Calculated properties

Ti(OMe)4 adsorbed on Si(100)-(2×1), with one H on each dimer atom, molecular adsorption, coverage 0.85 nm⁻² by ωB97M-V//r2SCAN+rVV10 (remark: not checked against measurements; counts from the monomer, though the vapour can be largely dimers) => adsorption energy (negative if bound) -0.63 eV
BCl3 adsorbed on α-cristobalite SiO2(101) with 4.9 F per nm², molecular adsorption, coverage 0.61 nm⁻² by ωB97M-V//r2SCAN+rVV10 (remark: not checked against measurements) => adsorption energy (negative if bound) -0.36 eV
pyridine adsorbed on aminated monoclinic HfO2(001), with 3.8 bridging NH2 and 3.8 bridging OH per nm², molecular adsorption, coverage 0.95 nm⁻² by RPBE-D3//r2SCAN+rVV10 (remark: not checked against measurements; the surface is metastable, as it has a lower form) => adsorption energy (negative if bound) -0.70 eV
toluene adsorbed on hydroxylated α-Al2O3(0001), with 15.3 bridging OH per nm², molecular adsorption, coverage 0.73 nm⁻² by ωB97M-V//r2SCAN+rVV10 (remark: not checked against measurements) => adsorption energy (negative if bound) -0.68 eV
MoO2 adsorbed on Mo(110) precovered with 7.1 C per nm², 1.12 nm² cell by RPBE//rev-vdW-DF2 (remark: the same calculation in rev-vdW-DF2 missed its lab check on clean surfaces; the surface itself rearranges; the layer rearranges into a higher form than its reference, and a lower one may exist; the layer has a lower arrangement that the search missed; the search may have missed a lower arrangement of the layer; may include a further rebuilding of the surface) => adsorption energy (negative if bound) -6.29 eV
CH3C(CH3)C(CH3)CH3/Ru(10-11) by rev-vdW-DF2 (remark: this method missed its lab check) => adsorption energy (negative if bound) -1.48 eV, formation energy (against CH4(g) and H2(g)) 3.00 eV
H* on clean β-Si3N4(10-10), adsorbate surface density 0.76 × 10¹⁸ m⁻² by RPBE-D3//r2SCAN+rVV10 (remark: not checked against measurements) => adsorption energy (negative if bound) -3.78 eV, adsorption energy (against half a free H2 molecule) -1.50 eV
HCl adsorbed on Si-terminated TaSi2(10-12) by r2SCAN+rVV10//rev-vdW-DF2 (remark: the same calculation in rev-vdW-DF2 missed its lab check) => adsorption energy (negative if bound) -0.24 eV
SiCl4 on Ni/Si-terminated NiSi(111) in the presence of preadsorbed silicon (2.6 × 10¹⁴ atoms/cm²), 1.16 nm² surface supercell by optB88-vdW//rev-vdW-DF2 (remark: the same calculation in rev-vdW-DF2 missed its lab check on clean surfaces) => adsorption energy (negative if bound) -0.54 eV, change in adsorption energy from the clean surface (positive if weaker) -0.02 eV